compound & case & functional & remark & stretching force constant between Te and Ge (the 4 nearest Ge) [eV/Å²] \\
\hline
germanium & substitutional Te dopant (Te$_{\mathrm{Ge}}$), charge state q = 0 & r2SCAN & sensitive to a small gap between the defect's levels & 3.4 \\